{"compound": "Ni(CH2CHCH2)Cp adsorbed on Ni/Si-terminated NiSi(111) precovered with 2.6 H per nm²", "system": "1.16 nm² cell", "method": "RPBE//rev-vdW-DF2", "remark": "the same calculation in rev-vdW-DF2 missed its lab check on clean surfaces", "formation energy relative to gaseous Ni(CH2CHCH2)Cp [eV]": 0.11, "shift in adsorption energy vs. the clean surface (positive if weaker) [eV]": 0.68}
{"compound": "a-InGaZnO (In:Ga:Zn = 1:4:1)", "system": "O atom (bonded to 1 In and 2 Ga; 2.71 Å from the defect) at interstitial H (charge -1; as H on metal; nearest metals In at 1.8 Å, In at 3.0 Å, Ga at 3.1 Å, Ga at 3.2 Å and Ga at 3.2 Å)", "method": "LAK on r2SCAN geometries", "remark": "such values missed their lab check; a learned potential made the glass; usually not the lowest form at this charge; includes a lasting rearrangement of the glass", "¹⁷O quadrupolar coupling constant C_Q [MHz]": 6.19}
{"compound": "dissociation of adsorbed HCHO into adsorbed HCO and H on the Rh(111) surface precovered with 1.9 MeCp ligands per nm²", "system": "1.57 nm² cell", "method": "harmonic transition-state theory on optB88-vdW//rev-vdW-DF2", "remark": "the same calculation in rev-vdW-DF2 missed its lab check on clean surfaces' barriers", "log10(kf/s⁻¹) at 200 °C": 12.5, "log10(kf/s⁻¹) at 300 °C": 12.6, "log10(kf/s⁻¹) at 400 °C": 12.7, "log10 of the reverse rate constant in s⁻¹ at 300 °C, per site at unit coverages": 7.1}
{"compound": "cubic Y2O3", "space_group": "Ia-3", "system": "Ni on Y's site, charge -1, spin 1, on the Y site with 6 O at a mean 2.28 Å, about S6 symmetry, nucleus: Y with 6 O at 2.22 to 2.36 Å, 3.97 Å from the atom with the most spin, mean of 6 alike", "method": "r2SCAN on HSE06 geometries", "net spin within the atom's Voronoi cell [electrons]": 0.002}
{"compound": "O vacancy with 2 H atoms added near the interface between amorphous SiO₂ and β-Ga₂O₃(-201)", "system": "1.0 Å into the β-Ga2O3 from interface 1", "method": "HSE", "remark": "one site in one model; a metastable level; includes a wider rearrangement of the stack; its depth differs with its charge; this method missed its lab check", "(+2/+1) CTL referenced to the VBM of β-Ga₂O₃ [eV]": 3.96, "(+1/0) CTL referenced to the VBM of β-Ga₂O₃ [eV]": 2.72}
{"compound": "m-zirconium oxide", "system": "C substituting for O, threefold O site, charge -2, no free-carrier scattering, 1e20 defects/cm³, averaged over directions", "method": "PBEsol (partly with r2SCAN force constants) + T-matrix and Boltzmann transport", "remark": "the same calculation in r2SCAN missed its lab check on dopants that give free carriers; the defect's scattering is probably a little low; the host's anharmonic force constants fit less well than usual", "κL (300 K, defect IFC perturbation only) [W/(m·K)]": 9.32}
{"compound": "monoclinic hafnium dioxide", "system": "Zr substituting for Hf paired with Mg substituting for Hf, charge -2, atom: Mg with 7 O at 2.02 to 2.50 Å, part of the defect", "method": "r2SCAN ΔSCF", "remark": "such values missed their lab check, which had only other elements; the frozen core may make Mg's shifts 10 to 20% too large", "Mg 2p core-level shift with respect to Mg_Hf in the -2 charge state [eV]": 0.04, "initial-state contribution to the Mg 2p core-level shift relative to substitutional Mg on the Hf site in charge state -2 [eV]": 0.05, "final-state component of the Mg 2p CLS (vs. Mg_Hf with q = -2) [eV]": -0.01}
{"compound": "the reaction Pt(CH3)3(Cp)* → Pt(cyclo[CCHCHCHCH])(CH3)3* + H* on Si-terminated PtSi(011) (axes b < a < c) precovered with 17.7 Pt per nm²", "system": "1.58 nm² cell", "method": "r2SCAN+rVV10//rev-vdW-DF2", "remark": "the same calculation in rev-vdW-DF2 missed its lab check on clean surfaces' barriers; the surface itself rearranges", "transition-state energy relative to the gas-phase reactant [eV]": -1.17}
{"compound": "rhombohedral lanthanum aluminum oxide", "system": "Sn substituting for Al, net spin 1 μB at charge 0 and 0 μB at charge -1", "method": "DD-r2SCAN", "remark": "one charge is never the lowest (negative U)", "ε(−/0) − Ev [eV]": 5.33, "Ec − ε(−/0) [eV]": 0.91}
{"compound": "Br transfer to the surface (TaBr₅* → TaBr₄* + Br*) on the Si-terminated TaSi₂(10-12) slab with a preadsorbed H layer of 13.8 atoms nm⁻²", "system": "1.53 nm² cell", "method": "harmonic transition-state theory on optB88-vdW//rev-vdW-DF2", "remark": "the same calculation in rev-vdW-DF2 missed its lab check on clean surfaces' barriers; it may split as it lands; may be too fast, as any rise to the separated fragments isn't counted", "log10(kf/s⁻¹) at 200 °C": 4.8, "log10(kf/s⁻¹) at 300 °C": 6.1, "log10(kf/s⁻¹) at 400 °C": 7.0}
{"compound": "hydroxylated (0001) surface of hexagonal La₂O₃ with 10.0 OH groups per nm²", "system": "O atom (bonded to H and C, and to La of the surface; accepting 2 H bonds from O, donating an H bond to O) of intact adsorbed iPrOH, coverage 0.83 per nm²", "method": "PBEsol ΔSCF on r2SCAN+rVV10 geometries", "remark": "not checked against measurements; one of several forms of this termination; the surface is metastable, as it has a lower form; a little less sure, as it converged slowly", "core-electron binding-energy shift of O 1s relative to O bonded to H and C in isopropanol vapour [eV]": -2.69}
{"compound": "the sublimation Zn4(C5H9O)4(Et)4(s) → Zn4(C5H9O)4(Et)4(g) (C5H9O has SMILES [O-]CC1CCC1)", "system": "molecular crystal, space group I41/a, 2 formula units per primitive cell", "method": "PBE0-D4//rev-vdW-DF2", "remark": "the same calculation in rev-vdW-DF2 missed its lab check on differences between like compounds", "static sublimation energy without vibrational contributions [kJ mol⁻¹]": 163.1, "sublimation enthalpy ΔH_sub at 298 K [kJ mol⁻¹]": 159.6, "D4 term of the sublimation energy excluding zero-point and thermal effects [kJ mol⁻¹]": 199.0}
{"compound": "the reaction CH3NCH* → CH3NC* + H* on Si-terminated Mo5Si3(110)", "method": "rev-vdW-DF2", "remark": "this method missed its lab check; the barrier may be too low, as DFT didn't follow the whole path; a much lower path may exist", "activation barrier relative to the adsorbed reactant [eV]": 1.25}
{"compound": "gas-phase formation of Al(C₂H₅)₂Br and C₂H₆ from Al(C₂H₅)₃ and HBr by protonolysis", "method": "PBE0-D3(BJ)//ωB97X-D3(BJ)", "reaction enthalpy ΔHr (298 K) [kJ mol⁻¹]": -184.6}
{"compound": "a-Ga-Zn-O (cation ratio Ga:Zn = 1:5)", "system": "O atom (bonded to 5 Zn; to 4 Zn without the defect; 3.56 Å from the defect) at an O vacancy (charge +2; the missing O was bonded to 4 Zn; nearest metals Zn at 2.3 Å, Zn at 2.4 Å, Zn at 2.6 Å, Zn at 3.3 Å and Zn at 3.4 Å)", "method": "HSE06 on r2SCAN geometries", "remark": "such values missed their lab check; a learned potential made the glass", "¹⁷O quadrupolar coupling constant C_Q [MHz]": 2.63}
{"compound": "transfer of one hydrogen atom from H₂O* to the surface, leaving OH*, on Ru(10-15) initially covered with 1.8 EtCp groups/nm²", "system": "1.69 nm² cell", "method": "RPBE//rev-vdW-DF2", "remark": "the clean surface's cell may differ in width", "transition-state destabilisation relative to the clean surface, both energies referenced to the gas (positive = less stable) [eV]": 0.29}